When the antipolar Pbca polymorph of ZrO2 containing 6.25% scandium in its cation sublattice and 3.12% chlorine in its anion sublattice (fully relaxed Zr30Sc2O62Cl2 supercell, one special quasi-random structure) is calculated with r2SCAN+rVV10, the average Bader charge of Sc is 2.08 e, the average Bader charge of Zr is 2.68 e, the average Bader charge of O is -1.34 e and the average Bader charge of Cl is -0.70 e.

We ran HSE06-D3//r2SCAN+rVV10 on CoCp(CO)2 adsorbed on hydroxylated wurtzite ZnO(10-10), with 3.0 terminal OH, 3.0 bridging OH and 3.0 H2O per nm² (adsorbed without dissociation, 0.75/nm²) (remark: not checked against measurements) and found that its adsorption energy, defined as E(adsorbate/surface) − E(surface) − E(free adsorbate) is -0.62 eV.

We ran ωB97X-D3(BJ) on the product complex for the gas-phase protonolysis reaction Ta(CH3O)5 + HI → Ta(CH3O)4I + CH3OH (singlet spin state) and found that its interatomic distance R(Ta-O) for the bond cleaved during the reaction is 2.33 angstrom, its bond order (Mayer) of the Ta–O bond broken on going from reactants to products is 0.33, its interatomic distance R(H-I) for the bond cleaved during the reaction is 2.66 angstrom, its bond order (Mayer) of the H–I bond broken on going from reactants to products is 0.06, its distance between the Ta and I atoms that become bonded in the reaction is 2.84 angstrom and its MBO of the Ta–I bond that forms in the reaction is 0.77.

We ran PBEsol on r2SCAN geometries on Rh interstitial in hydrogenated amorphous silicon (a-Si:H, 10 at.% H) (q = +1, midgap Fermi level, mean over the most stable site in each supercell) (remark: not checked against measurements; a learned potential made the glass; the glass settled further in some cells) and found that its formation energy in the Rh-rich limit (bulk Rh reference) is -1.45 eV and its solution energy relative to an isolated Rh atom is -8.13 eV.

When a Zn atom (with a share of the trapped electrons; neighbours O at 1.98, 2.00 and 2.12 Å; nearest metal Ga at 2.47 Å; 1.71 Å from the defect) at an O vacancy (charge 0; the missing O was bonded to 1 In, 2 Ga and 1 Zn; nearest metals Ga at 1.5 Å, Zn at 1.7 Å, Ga at 2.3 Å, In at 2.3 Å and Ga at 3.5 Å) in amorphous In-Ga-Zn oxide (In:Ga:Zn = 1:4:1) is calculated with r²SCAN (remark: such values missed their lab check; a learned potential made the glass), the ⁶⁷Zn quadrupole coupling constant (C_Q) is 14.3 MHz and the quadrupole asymmetry parameter η is 0.81.

When Ga on Ge's site next to Si on Ge's site in rutile GeO2 (space group P42/mnm) (charge 0, spin 1/2, about Cs symmetry, nucleus: Ga with 6 O at 1.89 to 2.08 Å, part of the defect, 2.08 Å from the atom with the most spin) is calculated with r2SCAN on HSE06 geometries (remark: the isotropic part lacks core polarization; in a test radical the isotropic part was over 25% off the all-electron value), the isotropic hyperfine parameter a(⁶⁹Ga) is -33.7 MHz and the Ga-69 dipolar hyperfine constant A_dip (A∥ = A_iso + 2A_dip) is -0.65 MHz.

We ran r2SCAN+rVV10 on a 4-atom Re cluster on the bare GaN(10-10) surface (adsorption only, no surface reaction) (remark: this method missed its lab check) and found that its ΔE(upright or heaped − flat-lying) is 0.79 eV.

When interstitial Ag at the Zn core of the 30° Shockley partial in ZnS (space group F-43m) (Burgers vector 1/6⟨112⟩, line along ⟨110⟩, glide plane (111), core structure: glide set, unreconstructed, one defect per 15.2 Å of line) is calculated with r²SCAN, the d_NN(Ag), bulk, q = +1 is 2.56 angstrom and the Löwdin charge of Ag in the bulk, charge state +1 is 0.56 e.

When Mo(CO)6/Si3H8 thermal ALD of Mo5Si3 (Mo(CO)6 dosed first) on Si-terminated Mo5Si3(110) (doses: 10 Pa for 2 s then 100 Pa for 10 s, with 5 s purges) is calculated with a mean-field microkinetic model on RPBE//rev-vdW-DF2 (worse than guessing on published processes) (remark: this model missed its lab check; growth from the precursor alone may be false; the model has no sink for the precursor's carbon, so any that stays limits growth; no growth of Mo5Si3; that may be false, as this functional puts deposition too far uphill), the net Mo loading per cycle at T = 400 °C is 0.00 atoms/nm² and the net Si loading per cycle at T = 400 °C is 0.00 atoms/nm².

When one He atom in As2Se3 with an amorphous structure (guest in the most stable position of one cell, its centre 3.1 Å from the nearest atom of the empty glass, nearest guest–host pair He–As at 3.20 Å) is calculated with r2SCAN+rVV10 (remark: not checked against measurements; a learned potential made the glass), the insertion energy (from the gas phase, negative when bound) is 0.03 eV and the zero-point energy (ZPE) contribution to the energy of solution is 0.02 eV.

We ran LAK on r2SCAN geometries on Cd-substituted GaAlAs2 (P-4m2, 12.5% of the Al sublattice, dopant concentration 1.4×10²¹ cm⁻³) (chemically ordered alloy, periodic neutral impurities, r2SCAN lattice of the undoped host, spin-orbit coupling neglected) (remark: not checked against measurements; the mass is rough, as the band is strongly mixed) and found that its ratio of doped to pristine band group velocity at the Fermi level, with supercell folding corrected for is 0.95.

We ran DD-PBE0 on HSE06 geometries on substitutional Hg on the Si site in zinc blende Si0.5Ge0.5 (space group #216) (an ordered alloy, charge -1, spin 1/2, about Cs symmetry, nucleus: Si with 4 Ge at 2.39 to 2.41 Å, 6.15 Å from the atom with the most spin, mean of 2 alike) (remark: sensitive to the k-mesh; the isotropic part lacks core polarization) and found that its ²⁹Si a_iso is -11.6 MHz and its ²⁹Si dipolar hyperfine coupling T (A∥ = a_iso + 2T) is -3.79 MHz.

When vacancy-assisted Sn migration in cubic rhodium aluminide (RhAl) (space group #221) (substituting for Al, as a complex with a vacant Al site) is calculated with RPBE on r2SCAN geometries (remark: the same calculation in r2SCAN missed its lab check), the activation energy for diffusion with a frozen-in vacancy concentration is 1.61 eV.

We ran HSE06+D3(BJ)//r2SCAN+rVV10 on a 6-atom Bi cluster on the bare InP(110) surface (adsorption only, no surface reaction) (remark: the same calculation in r2SCAN+rVV10 missed its lab check; the flat form isn't level) and found that its ΔE(upright or heaped − flat-lying) is -0.37 eV.

When Lu-doped antipolar orthorhombic Pbca HfO2 with 6.25% Lu on the cation sites and 1.56% charge-compensating O vacancies on the O sites (film constrained in plane to the (111) net of the polar phase, biaxially strained by -2%, own lowest-energy orientation, alloy modeled by one Hf30Lu2O63 SQS) is calculated with PBEsol (remark: not checked against measurements), the energy relative to the polar orthorhombic Pca2_1 film is -14.2 meV per formula unit.

We ran PBEsol on W diffusion in bulk Mo (remark: the same calculation in r2SCAN missed its lab check) and found that its diffusion activation energy Q, including any defect formation is 4.47 eV.